MnCdTe2 (11-20) (R3m), slab thickness = 4.6 Å by SevenNet-l3i5 (machine-learned potential) (remark: not the ground state) → surface energy 0.20 J/m2
ZrP2 (0 1 0) (Pnma), slab thickness = 7.0 Å by DFT-LDA (remark: doubtful: it includes the strain energy of another functional's geometry) → surface energy 1.75 J/m2
L12 Al3Hf (1 1 1), slab thickness = 7.0 Å by DFT (PBE) (remark: doubtful: it includes the strain energy of another functional's geometry) → surface energy 1.07 J/m2
CuSr2O4 (0 0 1) (I4/mmm), slab thickness = 18.1 Å by DFT (PBE) (remark: doubtful: it includes the strain energy of another functional's geometry) → surface energy 0.43 J/m2
PtFeSi2 (0 0 1) (P2_1), slab thickness = 4.7 Å by rev-vdW-DF2 (remark: doubtful: it includes the strain energy of another functional's geometry) → surface energy 1.32 J/m2
BeNaAs (11-20) (P6_3/mmc), slab thickness = 3.8 Å by LAK (remark: doubtful: it includes the strain energy of another functional's geometry) → surface energy 0.78 J/m2
orthorhombic antiperovskite Ca3NAs (0 0 1), slab thickness = 13.3 Å by PBE+D3(BJ) (remark: doubtful: it includes the strain energy of another functional's geometry) → surface energy 1.07 J/m2
Hg2SSe (P3m1), (11-20) surface, 8.5 Å film by LAK (remark: doubtful: it includes the strain energy of another functional's geometry) → surface energy 0.17 J/m2
ordered Sn0.5Si0.5O2 (0 1 0) (Cmmm), slab thickness = 9.7 Å by PET-OMat-S (machine-learned potential) → surface energy 1.16 J/m2
PdSi (0 0 1) (P2_13), slab thickness = 4.9 Å by DFT (PBEsol) (remark: doubtful: it includes the strain energy of another functional's geometry) → surface energy 0.84 J/m2
Sn8AuNi (0 1 0) (C222), slab thickness = 17.1 Å by r2SCAN meta-GGA (remark: doubtful: it includes the strain energy of another functional's geometry) → surface energy 0.43 J/m2
Nb3ZrC2N2 (11-20) (P3m1), slab thickness = 6.1 Å by PET-OMat-S (machine-learned potential) → surface energy 2.54 J/m2